DFT results

formula & symmetry & method & energy of fluorine adsorption with the Heyd–Scuseria–Ernzerhof (HSE06) functional [eV] \\
\hline
calcium zirconium trioxide(0001) slab & R-3, rhombohedral & the study of adsorption in HSE06 (starting from r2SCAN's structures) & 1.67 \\